Calculated properties

With PBEsol+DMFT, we obtain for As substituting for S (site 2 of 3) in WVS3Se (Imm2) (1 in 12) a largest persistent d-electron local moment in the paramagnet of 0.585 Bohr magnetons and a max. instantaneous d moment of 1.885 Bohr magnetons.
Calculations on MgLa2YCo (#123) with PBEsol+DMFT yield a largest persistent d-electron local moment in the paramagnet of 0.070 Bohr magnetons and a max. instantaneous d moment of 1.381 Bohr magnetons.